| formula | case | theory | remark | Ta-Ta bond length (min) [Å] | maximum Ta–Ta bond length [Å] | distance from surface Ta to the bonded C atom of the adsorbate [Å] |
|---|---|---|---|---|---|---|
| pristine tantalum (110) substrate | surface Ta atom (bonded to 10 Ta, and to C of the adsorbate; 0.1 Å above the adsorbate-free surface's top heavy atom; one of 3 alike) beside reacted InMe3 (split into CH3In (on Ta) and 2 × CH3 (on Ta)), coverage 0.81 per nm² | r2SCAN+rVV10 | other products may be lower | 2.82 | 3.30 | 2.40 |